HSE06 hybrid DFT gives TiCoAl [I4mm, No. 107] a theoretical energy gap of 0.00 eV.